Calculated properties

Formula & System & Theory & Remark & Result \\
\hline
P-doped Σ7 (321)[1̄11] symmetric tilt grain boundary in fcc Rh & one solute atom per 0.81 nm² & RPBE & the same calculation in r2SCAN missed its lab check & impurity segregation energy from substitutional solution in bulk rhodium, energetically most favourable site (negative if bound) -1.65 eV \\
Co at the coincidence interface of Rh(111) with β-Si3N4(0001) & substituting on the most compressed Rh site, one solute atom per 1.56 nm², matched at 25:3 surface cells, rotated by 30°, Si3N4 strained by 2% and 2% & r2SCAN & not checked against measurements; an idealized interface, with no sites tried inside the Si3N4 & segregation energy ΔE_seg from a bulk Rh substitutional site (negative if bound) -0.23 eV \\